DFT (r2SCAN) run on Ag4 Ba2 In3 Zn1 in P-4m2, no. 115 finished: formation energy = -0.30 eV per atom
DFT (r2SCAN) run on C3 Mn1 S6 Ta6 in C2/m, no. 12 finished: formation energy = -1.06 eV per atom
r2SCAN+rVV10 run on Ag1 Br1 Cl6 Rb2 in I4/mmm, no. 139 finished: formation energy = -1.14 eV per atom
r2SCAN+rVV10 run on C₁₅H₉ClN₄O in P-1, no. 2 finished: formation energy = 0.03 eV per atom
DFT (r2SCAN) run on Ta2O5 in Cm finished: formation energy = -3.03 eV per atom [experiment: Ta2O5 (phase not stated): formation enthalpy -489 kcal/mol (298 K)]
DFT (r2SCAN) run on Nb2 Ru5 Si1 in Pbam, no. 55 finished: formation energy = -0.44 eV per atom
r2SCAN+U run on Cr3 Ge1 Li3 O8 in R-3m, no. 166 finished: formation energy = -2.31 eV per atom
r2SCAN+rVV10 run on Mn1 Na3 Np2 Te6 in C2/m, no. 12 finished: formation energy = -1.11 eV per atom